compound, symmetry, method, result
HoAuIn, P-62m, r²SCAN, ρ_calc 11.78 g/cm³; energy relative to competing phases -62 meV/atom; density of states at the Fermi energy 0.33 per eV per atom
half-Heusler LuNiSb, -, r²SCAN, ρ_calc 9.79 g/cm³; energy relative to competing phases -149 meV/atom; cohesive energy 4.80 eV per atom
Cu2HgSiTe3S, Cm, r2SCAN+rVV10, ρ_calc 6.33 g/cm³; energy relative to competing phases 46 meV/atom; cohesive energy 3.23 eV per atom
ZrSnTe4, Cmc21, r²SCAN, ρ_calc 5.92 g/cm³; energy relative to competing phases -7 meV/atom; cohesive energy 3.65 eV per atom
GdIBr2, C2/m, r2SCAN+rVV10, ρ_calc 4.82 g/cm³; energy relative to competing phases 21 meV/atom; cohesive energy 4.10 eV per atom
La2MgSb4, P-4m2, r2SCAN+rVV10, ρ_calc 6.13 g/cm³; energy relative to competing phases 30 meV/atom; cohesive energy 4.05 eV per atom; density of states at the Fermi energy 0.22 per eV per atom
TcFe5Ga4, Pmmm, r²SCAN, ρ_calc 8.34 g/cm³; energy relative to competing phases 130 meV/atom; cohesive energy 4.14 eV per atom; density of states at the Fermi energy 0.37 per eV per atom
Co2BeSi, P4/mmm, r²SCAN, ρ_calc 6.81 g/cm³; cohesive energy 4.93 eV per atom; density of states at the Fermi energy 0.205 per eV per atom